First-principles data

formula & symmetry & case & method & result \\
\hline
nickel carbide (Ni$_2$C) & I4/mcm & - & r2SCAN & volume 8.7 Å³/atom \\
YAuAgAl & F-43m & - & PBEsol & volume 19.1 Å³/atom \\
copper aluminum iodide (CuAlI$_4$) & I-4 & - & r2SCAN & highest zone-centre vibration of the computed cell 341.0 cm⁻¹ \\
TaSi$_2$C$_3$ & I-4m2 & - & r2SCAN & energy of formation -0.01 eV/atom \\
ordered NbGa$_{0.5}$Al$_{1.5}$ & R-3m & at a pressure of 3 GPa & HSE06 & density of states within about 0.2 eV of the Fermi level 0.481 states/eV per atom \\
ordered PbGe$_{0.25}$Sn$_{0.75}$ & Amm2 & - & r2SCAN & volume 36.9 Å³/atom \\
ordered Sc$_{0.5}$Al$_{0.5}$N & R-3m & at a pressure of 10 GPa & PBEsol & volume 9.4 Å³/atom \\
SrPH & R3m & - & r2SCAN & lattice constant a 4.659 Å; lattice constant c 10.03 Å; density 3.160 g/cm³; mean distance to the nearest neighbour 1.857 Å \\